First-principles data

According to r²SCAN+rVV10, a random alloy of BN0.75P0.25 (P2_1/m, #11) (remark: The cell didn't keep the structure that is given, since its atoms moved up to 1.9 Å from their sites and it was strained by 19%, so its values are those of a distorted form) has an avg. interatomic distance for bonded B–N pairs of 1.45 Å and an avg. interatomic distance for bonded B–P pairs of 1.88 Å. According to r²SCAN, a random alloy of SrAg0.5Cu0.5SF (P4/nmm, #129) (remark: The cell didn't keep the structure that is given, since its atoms moved up to 1.3 Å from their sites and the atoms of one kind of site moved 0.43 Å together, so its values are those of a distorted form) has a mean Ag–Ag bond distance in the given structure of 3.07 Å, an avg. interatomic distance for bonded Ag–Cu pairs of 3.08 Å, an avg. interatomic distance for bonded Ag–S pairs of 2.75 Å, a mean Cu–Cu bond distance in the given structure of 2.74 Å and an avg. interatomic distance for bonded Cu–S pairs of 2.76 Å. At the r²SCAN level, a random alloy of Zn0.867Sn0.133S (F-43m, #216) (remark: The cell didn't keep the structure that is given, since its atoms moved up to 1.1 Å from their sites, so its values are those of a distorted form) shows an avg. interatomic distance for bonded Zn–S pairs of 2.35 Å and an avg. interatomic distance for bonded Sn–S pairs of 2.74 Å. According to r²SCAN+U, a random alloy of Ni0.75Cr0.25O (Fm-3m) (remark: The cell didn't keep the structure that is given, since it was strained by 4%, so its values are those of a distorted form) has an avg. interatomic distance for bonded Ni–O pairs of 2.11 Å and an avg. interatomic distance for bonded Cr–O pairs of 2.17 Å.